Computed values

compound	space group	theory	result
orthorhombic CuRhO₂	Pmna	r2SCAN+U	modulus of elasticity in shear 32 GPa; elastic modulus 90 GPa
tetragonal MoTc₂Ge(1 0 2)	P4₂/mmc	DFT (r2SCAN)	E_vac − EF 4.49 eV